Simulation summary

r2SCAN predicts that an O atom (bonded to 2 In and 2 Zn; 2.93 Å from the defect) at interstitial H (charge -1; as H on metal; nearest metals Zn at 1.7 Å, Zn at 1.8 Å, In at 2.8 Å, Zn at 2.9 Å and Zn at 3.1 Å) in amorphous In-Zn oxide (In:Zn = 1:1) (remark: such values missed their lab check; a learned potential made the glass; usually not the lowest form at this charge) has a quadrupole coupling C_Q of ¹⁷O of -2.07 MHz and a field-gradient asymmetry η of 0.57.